DFT results

1. Pb9CuPd8CoZr9 in I-4m2, (101) face: DFT-r2SCAN γ_surf 1.55 J m-2
2. Y3Tl5S12 in C2: DFT-r2SCAN theoretical E_g 0.45 eV
3. ZnScInSe4 in C2/c: r2SCAN+rVV10 E_form -1.18 eV atom⁻¹
4. Mg3O2S in C2/m: r2SCAN+rVV10 volume 13.3 A^3/atom
5. TiAu2CuSe4 in P2/m: r2SCAN+rVV10 volumetric mass density 7.25 g/cm³, decomposition energy ΔE_d (compound minus competing phases) 87 meV/atom, cohesive energy 3.91 eV atom⁻¹
6. ZrNi2S4 in Cmmm: r2SCAN+rVV10 largest local moment 1.29 Bohr magnetons, net magnetization 0.00 T, ferromagnetic stabilization energy relative to the lowest competing magnetic order -321 meV per magnetic atom
7. Al3CrO6 in R-3: r2SCAN+U volume 8.8 A^3/atom
8. CrNbVO6 in P42nm: r2SCAN+U volume 10.5 A^3/atom
9. Fe2Mn2Cr2Si5 in Ibam: DFT-PBEsol volume 11.2 A^3/atom
10. AgMn3 in Cmcm, double counting: fixed, kelvin: 600: PBEsol+DMFT at 600 K with a fixed double counting minimum of the magnetic-ion character at the VBM and at the CBM (DMFT, 0 if gapless or if the gap is set by a wide band) 0.00 %, mean long-time local moment on manganese in dynamical mean-field theory 3.70 Bohr magnetons
11. Al3Co2Mn2 in I4/mmm: DFT-r2SCAN volumetric mass density 5.96 g/cm³, cohesive energy 4.18 eV atom⁻¹, DOS(E_F) 0.389 per eV per atom
12. WTi2LiN5 in Cm, spin polarisation off: DFT-r2SCAN volumetric mass density 6.28 g/cm³, cohesive energy 5.91 eV atom⁻¹
13. Ga3CuO6 in Cm: DFT-r2SCAN largest local moment 1.04 Bohr magnetons, net magnetization 0.00 T, ferromagnetic stabilization energy relative to the lowest competing magnetic order -6 meV per magnetic atom
14. Li2NiMnP2O8 in P21/m: r2SCAN+U volumetric mass density 3.66 g/cm³, decomposition energy ΔE_d (compound minus competing phases) 4 meV/atom
15. Ti4CaO8 in P-1: r2SCAN+U E_form -3.23 eV atom⁻¹
16. Cs4GeSi3 in P-43n: DFT-r2SCAN volumetric mass density 3.60 g/cm³, decomposition energy ΔE_d (compound minus competing phases) 0 meV/atom, cohesive energy 2.78 eV atom⁻¹
17. TiPtO4 in Cmmm, (110) face: DFT-r2SCAN γ_surf 1.59 J m-2
18. Cr2AuSbO4 in P3: r2SCAN+U+rVV10 volume 13.7 A^3/atom
19. Ca5Pm7Tl2Sn2N4 in P2/m: DFT-r2SCAN shear modulus μ 54.8 GPa, Young's modulus E 131 GPa
20. GaZnYO4 in P21/c: DFT-r2SCAN volumetric mass density 5.60 g/cm³, decomposition energy ΔE_d (compound minus competing phases) 42 meV/atom, cohesive energy 5.42 eV atom⁻¹
21. SnHfSe3 in R-3, (10-14) face: r2SCAN+rVV10 γ_surf 0.40 J m-2
22. PdTi2Hf2 in I4/mmm, spin polarisation off: DFT-r2SCAN bulk modulus B_0 132 GPa
23. Ga5As4P in I-4: r2SCAN+rVV10 theoretical E_g 1.30 eV; vs observed: GaP0.2As0.8 (alloy, F-43m): band gap = 1.67 eV (polycrystal, 1e+17 carriers per cm³, 300 K, direct, electroreflectance)
24. Pd2CoIn in I4/mmm, double counting: fixed, kelvin: 600: PBEsol+DMFT at 600 K with a fixed double counting minimum of the magnetic-ion character at the VBM and at the CBM (DMFT, 0 if gapless or if the gap is set by a wide band) 0.00 %